Computed values

compound  method  remark  Ea from the adsorbed reactant [eV]  ETS − E(gas-phase reactant) [eV]
CH3Cl* dissociation to CH3* + Cl* at the (321) surface of molybdenum  optB88-vdW//rev-vdW-DF2  the same calculation in rev-vdW-DF2 missed its lab check  0.15  -0.74
H transfer to the surface, BH2OC(CH3)(CHC(CH3)(O))* → BHOC(CH3)(CHC(CH3)(O))* + H*, on Ru(10-15)  optB88-vdW//rev-vdW-DF2  the same calculation in rev-vdW-DF2 missed its lab check  0.09  -2.83